DFT results

compound, space group, system, method, result
fcc Pd, -, +1.5% equibiaxial strain in (001), PBE, "bulk resistivity × MFP, basal plane 4.098 10⁻¹⁶ Ω m²; c-axis resistivity–mean free path product 4.215 10⁻¹⁶ Ω m²"
AgPdSn2, "P-3m1, no. 164", keeping the AgCuSn2 lattice, r2SCAN, "bulk resistivity × MFP, basal plane 9.715 10⁻¹⁶ Ω m²; c-axis resistivity–mean free path product 14.26 10⁻¹⁶ Ω m²"
MoTaC2, "R3m, no. 160", -, r2SCAN, "bulk resistivity × MFP, basal plane 10.92 10⁻¹⁶ Ω m²; c-axis resistivity–mean free path product 8.622 10⁻¹⁶ Ω m²"
AgIn, P-6m2, -, PBE+D3(BJ), "bulk resistivity × MFP, basal plane 11.05 10⁻¹⁶ Ω m²; c-axis resistivity–mean free path product 11.73 10⁻¹⁶ Ω m²"
fcc La, -, -2% equibiaxial strain in (001), r2SCAN, "bulk resistivity × MFP, basal plane 7.904 10⁻¹⁶ Ω m²; c-axis resistivity–mean free path product 7.439 10⁻¹⁶ Ω m²; strain-induced change in total energy 2.774 meV/atom; average in-plane stress (tensile positive) -0.659 GPa"
TaTiMo, I4mm, -, r2SCAN, "bulk resistivity × MFP, basal plane 5.535 10⁻¹⁶ Ω m²; c-axis resistivity–mean free path product 13.01 10⁻¹⁶ Ω m²"
gamma-TiAl, P4/mmm, +3% biaxial strain in the (001) plane, r2SCAN, "bulk resistivity × MFP, basal plane 8.334 10⁻¹⁶ Ω m²; c-axis resistivity–mean free path product 10.94 10⁻¹⁶ Ω m²; strain-induced change in total energy 16.52 meV/atom; average in-plane stress (tensile positive) 4.824 GPa"
B2 YZn, Pm-3m, +2% biaxial strain in the (001) plane, PBEsol, "bulk resistivity × MFP, basal plane 10.83 10⁻¹⁶ Ω m²; c-axis resistivity–mean free path product 12.96 10⁻¹⁶ Ω m²; strain-induced change in total energy 5.218 meV/atom; average in-plane stress (tensile positive) 1.901 GPa"
hcp Zn, P63/mmc, -, PBEsol, "bulk resistivity × MFP, basal plane 11.48 10⁻¹⁶ Ω m²; c-axis resistivity–mean free path product 6.934 10⁻¹⁶ Ω m²"
Ba-I, -, uniaxial [111] strain of -2.4%, LDA, "bulk resistivity × MFP, basal plane 19.41 10⁻¹⁶ Ω m²; c-axis resistivity–mean free path product 20.32 10⁻¹⁶ Ω m²; strain-induced change in total energy 3.543 meV/atom; uniaxial stress (+ tensile, − compressive) -0.921 GPa"
L12 ScAl3, "Pm-3m, no. 221", +1.6% equibiaxial strain in (111), r2SCAN, "bulk resistivity × MFP, basal plane 13.24 10⁻¹⁶ Ω m²; c-axis resistivity–mean free path product 13.50 10⁻¹⁶ Ω m²; strain-induced change in total energy 5.672 meV/atom; average in-plane stress (tensile positive) 3.289 GPa"
tetragonal LaC2, "I4/mmm, no. 139", -, PBEsol, "bulk resistivity × MFP, basal plane 13.96 10⁻¹⁶ Ω m²; c-axis resistivity–mean free path product 9.712 10⁻¹⁶ Ω m²"
MoTi2N3, I4/mmm, -, PBEsol, "bulk resistivity × MFP, basal plane 4.829 10⁻¹⁶ Ω m²; c-axis resistivity–mean free path product 8.646 10⁻¹⁶ Ω m²; Poisson's ratio νH in the Hill approximation 0.300; longitudinal sound velocity vl (polycrystalline) 8.722 km s⁻¹; vt (polycrystal) 4.658 km s⁻¹; ΘD (elastic) 731.9 K"
MoW2, "P-3m1, no. 164", -, PBEsol, "bulk resistivity × MFP, basal plane 7.400 10⁻¹⁶ Ω m²; c-axis resistivity–mean free path product 7.348 10⁻¹⁶ Ω m²"
MoB, "P-6m2, no. 187", -, PBEsol, "bulk resistivity × MFP, basal plane 6.442 10⁻¹⁶ Ω m²; c-axis resistivity–mean free path product 3.832 10⁻¹⁶ Ω m²"
Zr2VCN2, "P3m1, no. 156", -, PBEsol, "bulk resistivity × MFP, basal plane 11.34 10⁻¹⁶ Ω m²; c-axis resistivity–mean free path product 15.42 10⁻¹⁶ Ω m²; Poisson's ratio νH in the Hill approximation 0.240; longitudinal sound velocity vl (polycrystalline) 8.394 km s⁻¹; vt (polycrystal) 4.912 km s⁻¹; ΘD (elastic) 731.5 K"
face-centered cubic Ir, -, +3% equibiaxial strain in (001), LDA, "bulk resistivity × MFP, basal plane 3.564 10⁻¹⁶ Ω m²; c-axis resistivity–mean free path product 4.061 10⁻¹⁶ Ω m²; strain-induced change in total energy 49.55 meV/atom; average in-plane stress (tensile positive) 18.38 GPa"
fcc Cu, -, uniaxial [111] strain of +3%, r2SCAN, "bulk resistivity × MFP, basal plane 6.636 10⁻¹⁶ Ω m²; c-axis resistivity–mean free path product 6.724 10⁻¹⁶ Ω m²; strain-induced change in total energy 6.101 meV/atom; uniaxial stress (+ tensile, − compressive) 6.056 GPa"
hexagonal close-packed Lu, -, +2% equibiaxial strain in (0001), PBEsol, "bulk resistivity × MFP, basal plane 14.03 10⁻¹⁶ Ω m²; c-axis resistivity–mean free path product 5.937 10⁻¹⁶ Ω m²; strain-induced change in total energy 7.527 meV/atom; average in-plane stress (tensile positive) 2.192 GPa"
Y2C, "R-3m, no. 166", -1% equibiaxial strain in (0001), r2SCAN, "bulk resistivity × MFP, basal plane 15.95 10⁻¹⁶ Ω m²; c-axis resistivity–mean free path product 45.88 10⁻¹⁶ Ω m²; strain-induced change in total energy 2.651 meV/atom; average in-plane stress (tensile positive) -1.970 GPa"
RhAg, "P3m1, no. 156", -, r2SCAN, "bulk resistivity × MFP, basal plane 7.147 10⁻¹⁶ Ω m²; c-axis resistivity–mean free path product 14.02 10⁻¹⁶ Ω m²"
MoZr2C2N, "P3m1, no. 156", -, PBEsol, "bulk resistivity × MFP, basal plane 14.26 10⁻¹⁶ Ω m²; c-axis resistivity–mean free path product 24.39 10⁻¹⁶ Ω m²; Poisson's ratio νH in the Hill approximation 0.241; longitudinal sound velocity vl (polycrystalline) 8.102 km s⁻¹; vt (polycrystal) 4.731 km s⁻¹; ΘD (elastic) 690.3 K"
TiRhIrAl, P4mm, -, r2SCAN, "bulk resistivity × MFP, basal plane 7.792 10⁻¹⁶ Ω m²; c-axis resistivity–mean free path product 37.87 10⁻¹⁶ Ω m²"
beta1-Cu3Al, -, +2.4% equibiaxial strain in (001), PBEsol, "bulk resistivity × MFP, basal plane 7.083 10⁻¹⁶ Ω m²; c-axis resistivity–mean free path product 7.167 10⁻¹⁶ Ω m²; strain-induced change in total energy 0.868 meV/atom; average in-plane stress (tensile positive) 0.849 GPa"
Hf2CN, R3m, -, PBEsol, "bulk resistivity × MFP, basal plane 15.54 10⁻¹⁶ Ω m²; c-axis resistivity–mean free path product 14.76 10⁻¹⁶ Ω m²"
PdTe2, "P-3m1, no. 164", at p = 3 GPa, PBEsol, "bulk resistivity × MFP, basal plane 11.89 10⁻¹⁶ Ω m²; c-axis resistivity–mean free path product 12.40 10⁻¹⁶ Ω m²"
hcp Mg, -, -1.5% equibiaxial strain in (0001), PBE, "bulk resistivity × MFP, basal plane 10.00 10⁻¹⁶ Ω m²; c-axis resistivity–mean free path product 8.540 10⁻¹⁶ Ω m²; strain-induced change in total energy 0.835 meV/atom; average in-plane stress (tensile positive) -0.448 GPa"
TaNb2C3, P-3m1, -, r2SCAN, "bulk resistivity × MFP, basal plane 8.063 10⁻¹⁶ Ω m²; c-axis resistivity–mean free path product 8.343 10⁻¹⁶ Ω m²; Poisson's ratio νH in the Hill approximation 0.224; longitudinal sound velocity vl (polycrystalline) 7.820 km s⁻¹; vt (polycrystal) 4.663 km s⁻¹; ΘD (elastic) 686.7 K"
AlCu, "R-3m, no. 166", -, PBEsol, "bulk resistivity × MFP, basal plane 6.655 10⁻¹⁶ Ω m²; c-axis resistivity–mean free path product 9.915 10⁻¹⁶ Ω m²"
rock-salt TiN, "Fm-3m, no. 225", uniaxial [001] strain of +1.2%, PBE, "bulk resistivity × MFP, basal plane 6.023 10⁻¹⁶ Ω m²; c-axis resistivity–mean free path product 6.115 10⁻¹⁶ Ω m²; strain-induced change in total energy 2.252 meV/atom; uniaxial stress (+ tensile, − compressive) 6.249 GPa"
NiSi2, "Fm-3m, no. 225", uniaxial [001] strain of -1.5%, r2SCAN, "bulk resistivity × MFP, basal plane 13.62 10⁻¹⁶ Ω m²; c-axis resistivity–mean free path product 15.01 10⁻¹⁶ Ω m²; strain-induced change in total energy 1.006 meV/atom; uniaxial stress (+ tensile, − compressive) -1.453 GPa"
AlB2-type TaB2, P6/mmm, at 4 GPa, PBEsol, "bulk resistivity × MFP, basal plane 5.707 10⁻¹⁶ Ω m²; c-axis resistivity–mean free path product 5.412 10⁻¹⁶ Ω m²"